Computed values

Formula & Space group & Method & Result \\
\hline
C8H13NO5S & Cmc21 & r²SCAN+rVV10 & S quadrupolar coupling constant C$_Q$ (absolute value) 31.7 MHz; highest zero-field quadrupole resonance frequency of the S nuclei 16.1 MHz \\
MgHfSe3 & Cmc21 & r²SCAN+rVV10 & convex hull distance ΔE$_{hull}$ 101 meV/atom; E$_{coh}$ 4.74 eV per atom; density ρ 5.98 g/cm^3; SOC-corrected formation energy -1.414 eV per atom \\
CeIn$_2$ & Imma, no. 74 & r2SCAN & n(Ce 5d) per atom summed over filled states 2.1; occupied Ce 5d band centre relative to E$_F$ -1.73 eV; n(Ce 4f) per atom summed over filled states 1.1; occupied Ce 4f band centre relative to E$_F$ -0.47 eV; n(In 5s) per atom summed over filled states 1.0; occupied In 5s band centre relative to E$_F$ -5.82 eV \\
Ba4AsS2Br & P2/m & r²SCAN+rVV10 shifted to the HSE06 gap & n(589 nm) at 46° from c 2.39; refractive index along the b axis at 589 nm 2.43; principal refractive index at 589 nm (27° from a) 2.61 \\